DFT results

| Crystal | Case | Theory | Remark | Result |
|---|---|---|---|---|
| N(CH$_{3}$)$_{2}$ adsorbed on O-precovered (8.6 nm⁻²) Al-terminated Al$_{3}$Ta(110) | supercell area of 1.4 nm² | optB88-vdW//rev-vdW-DF2 | the same calculation in rev-vdW-DF2 missed its lab check on clean surfaces; the surface itself rearranges; the layer rearranges into a lower form than its reference; the search may have missed a lower arrangement of the layer | ΔE$_{f}$ (vs. CH$_{4}$(g), NH$_{3}$(g), H$_{2}$(g)) -0.18 eV; change in adsorption energy relative to the clean surface (positive = weaker binding) -0.69 eV |
| aluminum nitride | substitutional Mo impurity at the Al site, M$_{tot}$ = 4 μ_B at q = -1, M$_{tot}$ = 5 μ_B at q = -2 | r²SCAN | such values missed their lab check | energy released on relaxing charge state -1 from the equilibrium geometry of charge state -2 to its own 0.94 eV; dimensionless Huang–Rhys coupling constant S for the defect relaxing in charge state -1 from its charge -2 geometry 34; effective vibrational energy ħΩ of the charge -1 state along the -1/-2 configuration coordinate 23 meV; energy released on relaxing charge state -2 from the equilibrium geometry of charge state -1 to its own 0.88 eV; dimensionless Huang–Rhys coupling constant S for the defect relaxing in charge state -2 from its charge -1 geometry 30; effective vibrational energy ħΩ of the charge -2 state along the -1/-2 configuration coordinate 24 meV |
| bare Si(100), with buckled dimers (p(2×2)) | reaction H2O → OH* + H* (dissociative adsorption), 1.18 nm² cell | r²SCAN+rVV10 | - | saddle-point distance R(H···Si) of the bond formed in the reaction 1.86 angstrom; saddle-point distance R(O···Si) of the bond formed in the reaction 1.81 angstrom; TS bond length of the scissile H-O bond 1.27 angstrom; lower bound on the magnitude of the unstable-mode frequency at the transition state 1259 1/cm |
| α-aluminium oxide | Ag in an interstitial position, ground-state structure at each charge state q | HSE | the same atoms are lower as another defect; the supercell may bias an open shell's anisotropy; not checked against measurements | thermodynamic transition level ε(+3/+2) relative to the valence band maximum at a hydrostatic volumetric strain of -1.5% 0.980 eV; thermodynamic transition level ε(+3/+2) relative to the valence band maximum at a hydrostatic volumetric strain of +1.5% 1.064 eV; ε(+3/+2) − E$_{VBM}$ at -2% biaxial (001) strain 0.915 eV; ε(+3/+2) − E$_{VBM}$ at +2% biaxial (001) strain 0.908 eV; defect level E(+3/+2) − E$_{v}$ in the most stable orientation, uniaxially stressed along [100] to -1% strain 0.988 eV; defect level E(+3/+2) − E$_{v}$ in the most stable orientation, uniaxially stressed along [100] to +1% strain 0.977 eV |